First-principles data

1. tetragonal Pt3Be4 [I4/mmm, tetragonal], wavelength: 633, thickness: 10: r2SCAN+rVV10, from the optical spectrum Drude plasma energy ħω_p 5.60 eV
2. Na6Li2Hg [P4mm]: r2SCAN, from the optical spectrum Drude plasma energy ħω_p 5.35 eV
3. tetragonal BaPt2Cd2 [I4/mmm, tetragonal]: r2SCAN, from the optical spectrum Drude plasma energy ħω_p 4.39 eV
4. rhombohedral Li6HgBi [R-3m, rhombohedral]: r2SCAN+rVV10, from the optical spectrum Drude plasma energy ħω_p 4.89 eV
5. TaNbS4 [P-3m1]: r2SCAN+rVV10, from the optical spectrum Drude plasma energy ħω_p 4.57 eV
6. ThCr2Si2-type LuIr2Si2: r2SCAN, from the optical spectrum Drude plasma energy ħω_p 4.59 eV
7. tetragonal LiCuAl2 [P4/mmm, tetragonal]: r2SCAN, from the optical spectrum Drude plasma energy ħω_p 7.78 eV
8. monoclinic Na2PdCl5 [C2/m, monoclinic], wavelength: 633, thickness: 10: r2SCAN+rVV10, from the optical spectrum Drude plasma energy ħω_p 2.39 eV